Computed values

Compound; Symmetry; Functional; Remark; Result; observed
MgIn2F8; C2/m, no. 12; r2SCAN meta-GGA; -; "electronic contribution to the dielectric constant 2.29; lattice contribution to the static dielectric constant 4.52; optical index n 1.51; birefringence 0.049; below-bandgap Fresnel reflectance 0.042; electronic part of the polarisability (α_el) 9.75 Å³ per formula unit"; -
FeAsS; P21/c; r2SCAN meta-GGA; -; "electronic contribution to the dielectric constant 21.1; lattice contribution to the static dielectric constant 9.37; optical index n 4.59; birefringence 0.133; below-bandgap Fresnel reflectance 0.412; electronic part of the polarisability (α_el) 8.86 Å³ per formula unit"; -
CsLiCl2; C2/c; HSE06 hybrid DFT; -; "electronic contribution to the dielectric constant 2.46; optical index n 1.57; birefringence 0.020; below-bandgap Fresnel reflectance 0.049; electronic part of the polarisability (α_el) 9.02 Å³ per formula unit"; -
SrSbF7; P-1, no. 2; HSE06 hybrid DFT; -; "electronic contribution to the dielectric constant 2.04; optical index n 1.43; birefringence 0.011; below-bandgap Fresnel reflectance 0.031; electronic part of the polarisability (α_el) 8.22 Å³ per formula unit"; -
Zn2Mn3O8; P63mc, no. 186; HSE06 hybrid DFT; -; "electronic contribution to the dielectric constant 5.74; optical index n 2.40; birefringence 0.503; below-bandgap Fresnel reflectance 0.169; electronic part of the polarisability (α_el) 19.4 Å³ per formula unit"; -
CaAl2SiN4; Pmn21, no. 31; HSE06 hybrid DFT; -; "electronic contribution to the dielectric constant 4.29; optical index n 2.07; birefringence 0.018; below-bandgap Fresnel reflectance 0.122; electronic part of the polarisability (α_el) 11.4 Å³ per formula unit"; -
Y3Ag4AsS8; R-3m, no. 166; r2SCAN meta-GGA; has imaginary modes; "electronic contribution to the dielectric constant 9.86; optical index n 3.14; birefringence 0.299; below-bandgap Fresnel reflectance 0.267; electronic part of the polarisability (α_el) 59.6 Å³ per formula unit; wavenumber of the highest-lying longitudinal polar phonon 291 1/cm"; -
Sn3BrF5; P21/c, no. 14; r2SCAN meta-GGA; -; "electronic contribution to the dielectric constant 3.91; lattice contribution to the static dielectric constant 23.0; optical index n 1.98; birefringence 0.044; below-bandgap Fresnel reflectance 0.108; electronic part of the polarisability (α_el) 20.7 Å³ per formula unit"; -
Cu3NbTe2S2; Cmm2, no. 35; HSE06 hybrid DFT; -; "electronic contribution to the dielectric constant 6.87; optical index n 2.62; birefringence 0.216; below-bandgap Fresnel reflectance 0.200; electronic part of the polarisability (α_el) 29.7 Å³ per formula unit"; -
SrAl2As2; R-3m, no. 166; HSE06 hybrid DFT; -; "electronic contribution to the dielectric constant 9.55; optical index n 3.09; birefringence 0.075; below-bandgap Fresnel reflectance 0.261; electronic part of the polarisability (α_el) 21.7 Å³ per formula unit"; -
Ni2O(BO3); Pnma, no. 62; HSE06 hybrid DFT; -; "electronic contribution to the dielectric constant 6.84; optical index n 2.61; birefringence 0.629; below-bandgap Fresnel reflectance 0.200; electronic part of the polarisability (α_el) 10.0 Å³ per formula unit"; -
Ag3AuF12; P-1, no. 2; HSE06 hybrid DFT; -; "electronic contribution to the dielectric constant 4.35; optical index n 2.09; birefringence 0.447; below-bandgap Fresnel reflectance 0.124; electronic part of the polarisability (α_el) 29.0 Å³ per formula unit"; -
CaMnSiO4(OH); P212121, no. 19; HSE06 hybrid DFT; -; "electronic contribution to the dielectric constant 3.47; optical index n 1.86; birefringence 0.117; below-bandgap Fresnel reflectance 0.091; electronic part of the polarisability (α_el) 9.95 Å³ per formula unit"; refractive index = 1.92 (mozartite, at 589 nm, greatest principal value)
Nb2S9; P-1, no. 2; HSE06 hybrid DFT; -; "electronic contribution to the dielectric constant 5.99; optical index n 2.45; birefringence 0.613; below-bandgap Fresnel reflectance 0.176; electronic part of the polarisability (α_el) 36.7 Å³ per formula unit"; -
MgCdTe2; P-4m2, no. 115; r²SCAN and r²SCAN+rVV10; -; "electronic contribution to the dielectric constant 6.05; lattice contribution to the static dielectric constant 2.61; optical index n 2.46; birefringence 0.013; below-bandgap Fresnel reflectance 0.178; electronic part of the polarisability (α_el) 20.3 Å³ per formula unit"; -
half-Heusler GdNiSb; -; r²SCAN and HSE06; -; "electronic contribution to the dielectric constant 15.6; lattice contribution to the static dielectric constant 3.07; optical index n 3.95; birefringence 0.000; below-bandgap Fresnel reflectance 0.355; electronic part of the polarisability (α_el) 12.8 Å³ per formula unit"; -
Ba2SeS; R-3m, no. 166; r²SCAN and r²SCAN+rVV10; -; "electronic contribution to the dielectric constant 4.61; lattice contribution to the static dielectric constant 7.67; optical index n 2.15; birefringence 0.002; below-bandgap Fresnel reflectance 0.133; electronic part of the polarisability (α_el) 17.9 Å³ per formula unit"; -
CuVO4; Imma, no. 74; r²SCAN and r²SCAN+rVV10; -; "electronic contribution to the dielectric constant 8.82; optical index n 2.97; birefringence 1.466; below-bandgap Fresnel reflectance 0.246; electronic part of the polarisability (α_el) 11.0 Å³ per formula unit; wavenumber of the highest-lying longitudinal polar phonon 921 1/cm"; -
Fe2ScTiO6; R3, no. 146; HSE06 hybrid DFT; -; "electronic contribution to the dielectric constant 5.43; optical index n 2.33; birefringence 0.059; below-bandgap Fresnel reflectance 0.160; electronic part of the polarisability (α_el) 15.3 Å³ per formula unit"; -
Mg3PN; R-3c, no. 167; r2SCAN meta-GGA; has imaginary modes; "electronic contribution to the dielectric constant 7.65; optical index n 2.77; birefringence 0.019; below-bandgap Fresnel reflectance 0.220; electronic part of the polarisability (α_el) 11.8 Å³ per formula unit; wavenumber of the highest-lying longitudinal polar phonon 637 1/cm"; -
Ga2GeTe4; I-4, no. 82; HSE06 hybrid DFT; -; "electronic contribution to the dielectric constant 10.5; optical index n 3.24; birefringence 0.295; below-bandgap Fresnel reflectance 0.279; electronic part of the polarisability (α_el) 41.9 Å³ per formula unit"; -
Ca2SnS3; P-3m1; HSE06 hybrid DFT; -; "electronic contribution to the dielectric constant 6.23; optical index n 2.50; birefringence 0.120; below-bandgap Fresnel reflectance 0.183; electronic part of the polarisability (α_el) 21.7 Å³ per formula unit"; -
Li2MgSi; P-43m, no. 215; r2SCAN meta-GGA; -; "electronic contribution to the dielectric constant 14.6; lattice contribution to the static dielectric constant 12.2; optical index n 3.82; birefringence 0.000; below-bandgap Fresnel reflectance 0.342; electronic part of the polarisability (α_el) 12.5 Å³ per formula unit"; -
CuAu-ordered CuInTe2; P-4m2, no. 115; HSE06 hybrid DFT; -; "electronic contribution to the dielectric constant 9.60; optical index n 3.10; birefringence 0.078; below-bandgap Fresnel reflectance 0.262; electronic part of the polarisability (α_el) 21.1 Å³ per formula unit"; "CuInTe2 (I-42d): refractive index = 3.05 (300 K, long-wavelength limit); CuInTe2 (chalcopyrite, I-42d): electronic permittivity = 9.2"